Simulation summary

Task: estimate the AM05+SOC result for AgZrMg$_{4}$ in P4/mmm.
Answer: atomic volume 20.4 Å3/atom